Task: estimate the RPBE result for rhombohedral molybdenum cobalt germanide (MoCo3Ge4) [R3].
Answer: N(E) within ~0.2 eV of E_F 0.806 states/eV per atom, spin polarisation near the Fermi level -15.40 % and largest atomic spin magnetic moment 0.321 Bohr magnetons

Q: What does PET-MAD-S 1.6 (machine-learned potential) give for hexagonal titanium aluminum carbide 312 [P63/mmc] (-1% isotropic strain within the (0001) plane)?
A: The total energy per atom referenced to zero strain is 2.831 meV/atom and the half-trace of the in-plane stress tensor (compression negative) is -3.565 GPa.